Calculated properties

Al2S2Te (I41md, No. 109) was studied in DFT-r2SCAN, where its ρ_calc equals 3.167 g cm⁻³, its average nearest-neighbour interatomic distance equals 2.338 Å, its unit cell dimension a equals 7.112 Å, its cell length c equals 10.19 Å and its mean nearest-neighbour (NN) distance of tellurium for a coordination number of 2 equals 2.564 Å.
Ti2VCN2 (I4/mmm, No. 139) was studied in DFT-PBEsol, where its ρ_calc equals 5.645 g cm⁻³, its average nearest-neighbour interatomic distance equals 2.070 Å, its unit cell dimension a equals 2.944 Å, its cell length c equals 12.67 Å and its average V-site bond length (6 nearest neighbors) equals 2.093 Å.